First-principles data

Within r²SCAN+rVV10, monoclinic HgSO₄·3H₂O in No. 9 is found to have an electron effective mass along an axis tilted 14 degrees from [101] of 0.64 m₀, an electron m* (∥ b) of 0.66 m₀ and an electron effective mass along an axis tilted 2 degrees from [101̄] of 0.69 m₀. Within r²SCAN+rVV10, tetragonal ordered Cs₀.₅Rb₀.₅Au₂P in No. 119 is found to have an electron effective mass in the ab plane of 0.18 m₀ and a c-axis electron effective mass of 4.7 m₀. Within r²SCAN, orthorhombic BaZn₂Si₂O₇ in No. 63 is found to have an electron m* (∥ b) of 0.42 m₀, a c-axis electron effective mass of 0.43 m₀ and an a-axis electron effective mass of 0.44 m₀. Cs3Fe2Cl9 in P-3m1 was studied in r²SCAN+U+rVV10, where its electron effective mass in the ab plane equals 2.5 m₀ and its c-axis electron effective mass equals 21 m₀. rhombohedral Ba₂SrZn₃F₁₂ in No. 166 was studied in r²SCAN, where its electron effective mass in the ab plane equals 0.51 m₀ and its c-axis electron effective mass equals 0.53 m₀. monoclinic Ba₂SiSe₄ in No. 11 was studied in r²SCAN+rVV10, where its electron m* (∥ b) equals 0.51 m₀, its effective mass mn* for electrons 25° away from the c axis equals 0.52 m₀ and its mn* at 25° to the bc-plane normal equals 2.5 m₀. Within r²SCAN, triclinic Na₂Cu(SeO₄)₂ in No. 2 is found to have an effective electron mass at 8° to the a direction of 7.0 m₀ and an electron effective mass at 9° from the normal to the ac plane of 29 m₀. cuspidine-type Gd₄Ga₂O₉ was studied in r²SCAN, where its electron m* (∥ b) equals 0.47 m₀, its mn* at 9° to the bc-plane normal equals 0.50 m₀ and its effective mass mn* for electrons 9° away from the c axis equals 0.52 m₀. Rb4Au6S5 in P-62c was studied in r²SCAN+rVV10, where its electron effective mass in the ab plane equals 0.46 m₀ and its c-axis electron effective mass equals 0.21 m₀. Tl2NiCl3F in Immm was studied in r²SCAN+U, where its a-axis electron effective mass equals 13 m₀, its electron m* (∥ b) equals 14 m₀ and its c-axis electron effective mass equals 16 m₀. Within r²SCAN, monoclinic Ca₂CeHfP₄ in No. 10 is found to have an electron m* (∥ b) of 0.21 m₀, an electron effective mass along an axis tilted 4 degrees from [101] of 0.28 m₀ and an electron effective mass along an axis tilted 5 degrees from [101̄] of 1.1 m₀. tetragonal CsRb₂MnO₄ in No. 121 was studied in r²SCAN+U, where its electron effective mass in the ab plane equals 13 m₀ and its c-axis electron effective mass equals 16 m₀. triclinic Sc₂Te₂S₂O₁₃ in No. 2 was studied in r²SCAN, where its effective mass mn* for electrons 3° away from the c axis equals 0.61 m₀, its mn* at 9° to the bc-plane normal equals 2.4 m₀ and its effective mass of electrons at an angle of 9° to the crystallographic b axis equals 12 m₀. Within r²SCAN, Eu2H3Br in P-3m1 is found to have an electron effective mass in the ab plane of 0.63 m₀ and a c-axis electron effective mass of 0.53 m₀. Within r²SCAN, hexagonal strontium metaniobate in No. 193 is found to have an electron effective mass in the ab plane of 4.0 m₀ and a c-axis electron effective mass of 4.1 m₀. Within r²SCAN, monoclinic Na₃Pa₂NbN₆ in No. 12 is found to have a mn* at 6° to the bc-plane normal of 0.74 m₀, an electron m* (∥ b) of 0.79 m₀ and an effective mass mn* for electrons 6° away from the c axis of 7.0 m₀. Within r²SCAN, monoclinic InSb₃(PO₄)₆ in No. 7 is found to have an electron m* (∥ b) of 0.67 m₀, an effective electron mass at 16° to the a direction of 0.73 m₀ and an electron effective mass at 16° from the normal to the ab plane of 0.88 m₀. Within r²SCAN+U, NaCe(CO3)2 in Pmc21 is found to have an a-axis electron effective mass of 20 m₀ and a c-axis electron effective mass of 48 m₀. hilgardite-3A (Ca₂B₅O₉Cl·H₂O) in No. 1 was studied in r²SCAN, where its effective electron mass at 10° to the a direction equals 0.53 m₀, its electron effective mass at 2° from the normal to the ac plane equals 0.64 m₀ and its electron effective mass at 10° from the normal to the ab plane equals 0.66 m₀. double perovskite NaCa₂IO₆ was studied in r²SCAN, where its electron m* (∥ b) equals 0.67 m₀, its effective electron mass at 17° to the a direction equals 0.81 m₀ and its electron effective mass at 17° from the normal to the ab plane equals 0.82 m₀. Within r²SCAN+rVV10, triclinic C₁₈H₁₆FNO₂S₂ in No. 2 is found to have an effective mass mn* for electrons 18° away from the c axis of 14 m₀ and an electron effective mass along an axis tilted 23 degrees from [111] of 30 m₀. tetragonal Cs₂CuBr₅ in No. 107 was studied in r²SCAN+rVV10, where its electron effective mass in the ab plane equals 3.5 m₀. Within r²SCAN, tetragonal Ba₃Tc₂O₇ in No. 139 is found to have an electron effective mass in the ab plane of 0.27 m₀. Within r²SCAN, monoclinic CaSnS₂ in No. 14 is found to have an electron m* (∥ b) of 0.10 m₀, an a-axis electron effective mass of 0.87 m₀ and a conduction-band effective mass normal to the (001) plane of 1.4 m₀. Within r²SCAN+rVV10, C12H12N6O4 in P-1 is found to have an effective electron mass at 8° to the a direction of 1.1 m₀ and an electron effective mass at 9° from the normal to the ac plane of 1.9 m₀. Within r²SCAN, orthorhombic Tl₂PbCu(NO₂)₆ in No. 69 is found to have an a-axis electron effective mass of 0.84 m₀ and an electron m* (∥ b) of 1.1 m₀. orthorhombic CoC₄N₂H₄Cl₂ in No. 65 was studied in r²SCAN+rVV10, where its c-axis electron effective mass equals 1.8 m₀, its a-axis electron effective mass equals 1.9 m₀ and its electron m* (∥ b) equals 2.0 m₀. Within r²SCAN+rVV10, triclinic Pd(AsF₆)Br in No. 1 is found to have an a-axis electron effective mass of 0.092 m₀, an electron effective mass at 8° from the normal to the ac plane of 19 m₀ and an electron effective mass at 3° from the normal to the ab plane of 34 m₀. Within r²SCAN+rVV10, monoclinic Cs₈O₃Br₂ in No. 12 is found to have an effective electron mass at 19° to the a direction of 0.43 m₀, an electron m* (∥ b) of 0.45 m₀ and an electron effective mass at 19° from the normal to the ab plane of 0.51 m₀. Within r²SCAN+rVV10, YInSnCl6 in P312 is found to have an electron effective mass in the ab plane of 2.0 m₀ and a c-axis electron effective mass of 1.6 m₀. monoclinic RbTl₂F₈ in No. 12 was studied in r²SCAN, where its effective mass mn* for electrons 2° away from the c axis equals 0.93 m₀, its mn* at 2° to the bc-plane normal equals 11 m₀ and its electron m* (∥ b) equals 12 m₀. orthorhombic barium metasilicate in No. 19 was studied in r²SCAN, where its c-axis electron effective mass equals 0.40 m₀, its electron m* (∥ b) equals 0.47 m₀ and its a-axis electron effective mass equals 0.49 m₀.